Ba2SrAu (Pmmn) | DFT-r2SCAN | density of states within about 0.2 eV of the Fermi level 1.126 states/eV per atom
NbWAl2Rh2 (Imm2) | DFT-HSE06 | density of states within about 0.2 eV of the Fermi level 0.654 states/eV per atom
RhAl$_{5}$Ir$_{3}$ (Imm2) | DFT-PBEsol | density of states within about 0.2 eV of the Fermi level 0.411 states/eV per atom
WCuNi6 (P4/mmm) | HSEsol | density of states within about 0.2 eV of the Fermi level 0.384 states/eV per atom
Ta$_{2}$Se$_{3}$ (P2$_{1}$/m), ε_[100] = +0.5%, uniaxial | DFT-HSE06 | density of states within about 0.2 eV of the Fermi level 0.293 states/eV per atom
SrAuCdGe$_{2}$ (I$\bar{4}$m2) | LAK | density of states within about 0.2 eV of the Fermi level 0.216 states/eV per atom
Y$_{6}$NiGe$_{2}$ (P$\bar{6}$2m), (10$\bar{1}$0)-plane biaxial strain: -1% | DFT (LDA) | density of states within about 0.2 eV of the Fermi level 1.390 states/eV per atom
Cu$_{8}$Al (I4/mmm) | r²SCAN+SOC | density of states within about 0.2 eV of the Fermi level 0.312 states/eV per atom
ordered Sn$_{0.5}$Ge$_{0.5}$ (C2/m) | DFT (LDA) | density of states within about 0.2 eV of the Fermi level 0.442 states/eV per atom
Hf3VN (Pm-3m), on the lattice of Hf3TaN | TM | density of states within about 0.2 eV of the Fermi level 0.762 states/eV per atom | largest spin moment on one atom 0.003 μB
Nb$_{2}$Ir$_{3}$Zn (P4/mmm) | DFT-PBEsol | density of states within about 0.2 eV of the Fermi level 0.724 states/eV per atom
rhombohedral As | r²SCAN+rVV10 (remark: doubtful: the k-mesh, or the interpolation on it, may be too coarse) | density of states within about 0.2 eV of the Fermi level 0.082 states/eV per atom
Sr$_{5}$Ag (P4/mmm), +2% (100) biaxial strain, out-of-plane dimension fixed | DFT-PBEsol | density of states within about 0.2 eV of the Fermi level 1.011 states/eV per atom | mean in-plane stress, positive in tension 0.804 GPa
La$_{4}$Rh$_{2}$Cu$_{3}$Au (Cm), +2% (001) biaxial strain, out-of-plane dimension fixed | vdW-DF-C09 | density of states within about 0.2 eV of the Fermi level 0.635 states/eV per atom
HfMoSi4W2 (#47) | DFT-r2SCAN | density of states within about 0.2 eV of the Fermi level 0.543 states/eV per atom
TaWMo$_{2}$C$_{4}$ (P3m1), (0001)-plane biaxial strain: +2% | revTPSS | density of states within about 0.2 eV of the Fermi level 0.349 states/eV per atom